Simulation summary

At the r²SCAN level, LiCuMgSiS4 (I-4, tetragonal) shows a volume of 19.4 Å³ per atom.